{"formula": "La2RuGaSb", "sg": "P4/mmm", "xc": "PBEsol+DMFT", "largest lasting moment of a d shell in the paramagnet [μB]": 0.073, "largest instantaneous moment of a d shell [μB]": 1.411, "mass enhancement of the quasiparticles": 1.033}